With DFT (PBEsol), we obtain for wurtzite GaN with Mg on 6.25% of the cation sites and compensating vacancies on 2.08% of the N sites (stress-free, one quasi-random Ga45Mg3N47 cell) (remark: not checked against measurements) an electromechanical coupling kt² of 1.9 %.
With r2SCAN+rVV10, we obtain for wurtzite GaN with Zn on 8.33% of the cation sites and Si on 8.33% of the cation sites ((0001) film at 0% biaxial strain, one quasi-random Ga40Zn4Si4N48 cell) (remark: not checked against measurements) an electromechanical coupling kt² of 1.4 %.
With r2SCAN+rVV10, we obtain for anion-substituted WZ Zn$_{0.67}$Mg$_{0.33}$O ([S] = 2.08% of anions) (fully relaxed, single Zn$_{32}$Mg$_{16}$O$_{47}$S SQS) (remark: not checked against measurements) an electromechanical coupling kt² of 13.0 %.
With r2SCAN+rVV10, we obtain for wurtzite-structure Ga$_{0.75}$Sc$_{0.25}$N with 4.17% of its cation sites occupied by B (fully relaxed, single Ga$_{34}$Sc$_{12}$B$_2$N$_{48}$ SQS) (remark: not checked against measurements) an electromechanical coupling kt² of 6.4 %.
Calculations on wurtzite-structure ZnO with 25% of its cation sites occupied by Ca ((0001) thin film under -1% biaxial strain, one quasirandom Zn$_{36}$Ca$_{12}$O$_{48}$ supercell) with DFT (PBEsol) (remark: not checked against measurements) yield an electromechanical coupling kt² of 13.7 %.
Calculations on wurtzite-structure Ga$_{0.75}$Sc$_{0.25}$N with 33.3% of its cation sites occupied by Al (fully relaxed, single Ga$_{20}$Al$_{16}$Sc$_{12}$N$_{48}$ SQS) with r2SCAN meta-GGA (remark: not checked against measurements) yield an electromechanical coupling kt² of 9.6 %.
Calculations on wurtzite Al0.67Sc0.33N with Y on 12.5% of the cation sites (stress-free, one quasi-random Al26Sc16Y6N48 cell) with DFT-LDA (remark: the same calculation in r2SCAN+rVV10 missed its lab check) yield an electromechanical coupling kt² of 29.9 %.
Calculations on wurtzite-structure Al$_{0.75}$Sc$_{0.25}$N with 8.33% of its cation sites occupied by Y (fully relaxed, single Al$_{32}$Sc$_{12}$Y$_4$N$_{48}$ SQS) with DFT (PBEsol) (remark: the same calculation in r2SCAN+rVV10 missed its lab check) yield an electromechanical coupling kt² of 20.2 %.